Simulation summary

| Compound | Symmetry | Case | Method | Ionization potential [eV] | observed |
|---|---|---|---|---|---|
| SnS (stannous sulfide) | P212121, orthorhombic | (010) facet, terminated by half a layer of Sn over Sn, from the bulk band edges | r2SCAN+rVV10 | 5.12 | SnS (Pnma): ionisation energy = 4.71 eV (single crystal, 300 K, XPS) |